r2SCAN+U predicts that ahlfeldite (NiSeO₃·2H₂O) has a mean Ni on-site force constant of 202 N/m, a mean H on-site force constant of 254 N/m, a mean Se on-site force constant of 554 N/m and a mean O on-site force constant of 364 N/m. r²SCAN predicts that monoclinic Li₂SeO₄·H₂O [P2₁] (remark: signs depend on the cell's orientation) has a d22 (SHG) of 1.02 pm/V, a d16 (SHG) of -0.30 pm/V, a d23 (SHG) of -0.25 pm/V and a d14 (SHG) of 0.06 pm/V.